Within DFT-PBEsol, a two-dimensional crystal of Bi₂SbGaTe₆ is found to have an E_vac − E_CBM of 4.95 eV.
Within r²SCAN+SOC, Sr₄Zn₂AlSi₅ (space group P6̄m2) is found to have a N(E) within ~0.4 eV of E_F of 0.354 states/eV per atom.
Within PBEsol+DMFT, Re substituting for W in WFe2Ni (space group I-4m2) (1 in 8) is found to have a largest long-lived d-shell local moment in the paramagnetic state of 1.179 μ_B and a largest instantaneous d-electron local moment of 2.054 μ_B.
A neutral V_Si center in Sr₂IrCoSi₂ (space group P4̄m2) (24-atom cell) was studied in TASK, where its N(E) within ~0.4 eV of E_F equals 0.561 states/eV per atom.
Within DFT (LDA), a Fe_Mn center in TiMoMn₄ (space group F4̄3m) (1 in 16) is found to have a N(E) within ~0.4 eV of E_F of 1.456 states/eV per atom.
A neutral V_Nb center (site 2 of 2) in Nb₄GaC₂ (space group R3̄m) (28-atom cell, from the pure elements) was studied in DFT (r2SCAN), where its formation energy equals 3.27 eV.
Within DFT (LDA), IrCo₆Ni₅(001) (space group Immm) (10.4 Å film) (remark: doubtful: it includes the strain energy of another functional's geometry) is found to have a γ_surf of 3.45 J m-2.
Within DFT (r2SCAN), a Br_S center in Pt₂AgS₄ (space group I4₁/amd) (1 in 16) is found to have a N(E) within ~0.4 eV of E_F of 0.396 states/eV per atom.
Within DFT-PBEsol, Mn₃Fe₉CoNi₂ (space group Cm) (remark: doubtful) is found to have a N(E) within ~0.4 eV of E_F of 1.454 states/eV per atom, a spin polarization ratio near the Fermi energy of 1.09 %, a maximum local spin moment of 1.345 μ_B and an enthalpy of mixing ΔH_mix from the R3m end members MnFe₃Ni and MnFe₃Co of 0.287 meV/atom.
The (001) surface of ZrRh8Sb2 (space group Immm) (12.1 Å film) was studied in DFT (r2SCAN), where its N(E) within ~0.2 eV of E_F equals 0.999 states/eV per atom.
Within PET-OMat-S (machine-learned potential), a neutral Bi_P center in Bi₃PS₃ (space group P2₁/m) (28-atom cell, from the pure elements) is found to have a formation energy of 0.84 eV.
Within DFT (LDA), TaNi₂Al₃(110) (space group P4/mmm) (8.1 Å film) (remark: doubtful: it includes the strain energy of another functional's geometry) is found to have a γ_surf of 2.12 J m-2.
Within DFT (r2SCAN), Y₃Sc₂Sb₃ (space group P6₃/mcm) is found to have an E_f of -1.08 eV per atom.
Within DFT-PBEsol, a neutral Ge vacancy in a sheet of GeTe (32-atom cell, Te-rich) is found to have a formation energy of 1.37 eV.
SrO₃ (space group Aea2) was studied in MS1, where its E_f equals -1.57 eV per atom.
Within HISS+SOC, a two-dimensional crystal of niobium oxide dibromide is found to have an ionisation energy of 6.74 eV.
Within SevenNet-l3i5 (machine-learned potential), a neutral N vacancy (site 1 of 8) in ScInAl6N8 (space group P3m1) (64-atom cell, from the pure elements) is found to have a formation energy of 5.95 eV.
TiPd₂Au₄(100) (space group C2/m) (13.5 Å film) was studied in BLYP (remark: doubtful: it includes the strain energy of another functional's geometry), where its γ_surf equals 0.83 J m-2.
Within DFT (r2SCAN), a neutral V_Zr center (site 1 of 2) in ScZr₄Se₈ (space group R3̄m) (26-atom cell) is found to have a N(E) within ~0.4 eV of E_F of 0.208 states/eV per atom.
Within DFT (r2SCAN), a neutral Nᵢ center in BaLaTi₂O₆ (space group P4/mmm) (30-atom cell) is found to have a displacement d_max of the most displaced host atom of 0.748 angstrom.
Within DFT (r2SCAN), HfRh₂Al₅(100) (space group I4/mmm) (8.1 Å film) is found to have a γ_surf of 2.01 J m-2.
Within r²SCAN+rVV10, the (001) surface of Ag4Cu (space group C2/c) (4.6 Å film) (remark: doubtful: it includes the strain energy of another functional's geometry) is found to have a γ_surf of 1.20 J m-2.
Within hybrid DFT (HSE06), SrMgAu₅ (space group I4̄m2) (remark: doubtful: it includes the strain energy of another functional's geometry) is found to have an E_f of -0.53 eV per atom.
MgCdZn₃Te₅ (space group Imm2) was studied in MS0, where its electron effective mass m* equals 0.11 m_e.